Calculations on InCrFBrCl in Pmm2 (ferromagnetic) with r2SCAN yield a net magnetic moment μ of 0.80 Bohr magnetons per atom.
With PBEsol, we obtain for Y$_{2}$Co$_{4}$Si$_{3}$P in P4mm (+2% [110] uniaxial strain) a net magnetic moment μ of 0.08 Bohr magnetons per atom.
Calculations on CsIrF$_{6}$ in R$\bar{3}$m (-0.75% [0001] uniaxial strain) with PBEsol+SOC yield a net magnetic moment μ of 0.14 Bohr magnetons per atom.
With PBEsol, we obtain for Ti$_{2}$Cu$_{3}$ in I4/mmm a net magnetic moment μ of 0.17 Bohr magnetons per atom.
With r2SCAN, we obtain for Co$_{2}$PtPd in P4/mmm (-0.5% [001] uniaxial strain) a net magnetic moment μ of 1.21 Bohr magnetons per atom.
Calculations on Sn2V2STe7 in P3m1 with rev-vdW-DF2 yield a net magnetic moment μ of 0.12 Bohr magnetons per atom.
With PBEsol, we obtain for CaVF5 in Immm (remark: not the ground state; doubtful: it relaxed to a cell whose proportions differ from the given one's by over 8%) a net magnetic moment μ of 0.00 Bohr magnetons per atom.
With SCAN+rVV10, we obtain for TiWAl$_{10}$ in P312 (remark: doubtful) a net magnetic moment μ of 0.11 Bohr magnetons per atom.